- YbCu2Si2 in I4/mmm, (100) surface, 5.9 Å film: PBEsol density of states within about 0.2 eV of the Fermi energy 1.875 states/eV per atom